Computed values

- Cs2AuBi in Cmcm, No. 63, substitutional Te impurity at the Bi site (TeBi), substitution level 1/8: HLE16 largest spin moment on one atom 0.077 μB
- SrZnCl4 in C2/c, No. 15, substitutional In impurity at the Zn site (InZn), substitution level 1/4: DFT-LDA net spin moment of the cell 0.988 μB, largest spin moment on one atom 0.253 μB
- Na4Zn2TiSnS2Se6 in Cm, No. 8: HSE06 hybrid DFT mean electron effective mass 0.29 electron masses
- BaMnFeP2, (100) film, around 8 Å in thickness: DFT (PBEsol) lattice constant a 3.791 Å, lattice constant b 12.14 Å, mean distance to the nearest neighbour 2.398 Å, height between the outermost atoms 6.040 Å
- TiTa2NbC4 in I-4m2, No. 119: r2SCAN meta-GGA density of states within about 0.2 eV of the Fermi level 0.310 states/eV per atom
- (100) Ca2CdAsSb surface in Cmc2_1, No. 36, film thickness 4.4 Å: HSE06 hybrid DFT mean distance to the nearest neighbour 2.806 Å, distance between the film's outermost nuclei 2.551 Å, shortest distance between two atoms 2.720 Å
- Pt3Cu2Al3 in P4mm, No. 99, neutral Cu monovacancy (VCu) (next to 4 Al and 8 Pt), 32 atoms per supercell: DFT (PBEsol) density of states within about 0.4 eV of the Fermi level 0.380 states/eV per atom
- Cr3Rh4 in C2/m, No. 12: SOGGA11 density of states within about 0.4 eV of the Fermi level 1.210 states/eV per atom
- (010) Y6RhZn5 surface in Cmmm, No. 65, film thickness 22.2 Å: HSE06 hybrid DFT work function 3.56 eV
- RaSr3S4 in Cmmm, No. 65, neutral Sr monovacancy (VSr) (site 1 of 2), 32-site supercell, all Δμ = 0 relative to the elemental phases: DFT (PBEsol) formation energy 7.64 eV
- Cu3AgAl4O8 in R-3m, No. 166: MACE-MPA-0 (machine-learned potential) elastic Debye temperature 565.9 K
- Ba2ScZrO6 in Fm-3m, No. 225, neutral Ba self-interstitial (Ba_i), 30 atoms per supercell: DFT (PBEsol) density of states within about 0.4 eV of the Fermi level 0.583 states/eV per atom
- SrMgZnGa2 in I-4m2: PET-OMAD-S (machine-learned potential) formation energy -0.35 eV per atom
- Zr2Ti2CrN5 in R3m, No. 160, neutral Zr-on-Cr antisite (ZrCr), 40 atoms per supercell: HSE06 hybrid DFT (remark: doubtful) net spin moment of the cell 6.78 μB
- Au9Cu in P2/m, No. 10: r2SCAN meta-GGA volume 17.0 Å³ per atom
- (010) VCr2 surface in Cmcm, No. 63, film thickness 12.2 Å: r2SCAN meta-GGA mean distance to the nearest neighbour 2.412 Å, distance between the film's outermost nuclei 10.15 Å, shortest distance between two atoms 2.336 Å